First-principles data

crystal & system & theory & remark & quadrupole coupling constant C_Q of ¹¹⁵In [MHz] \\
\hline
reduced-density amorphous InGaZnO4 (ρ = 5.24 g cm⁻³) & In atom (bonded to 5 O; 3.79 Å from the defect) at interstitial H (charge -1; as a hydroxyl; nearest metals In at 2.6 Å, In at 2.6 Å, Ga at 2.7 Å, Ga at 2.8 Å and In at 2.8 Å) & HSE06 on r2SCAN geometries & such values missed their lab check, which had only other elements; a learned potential made the glass; metals trap two of the electrons, and in HSE06 such forms are almost never as stable as charge +1 & 233 \\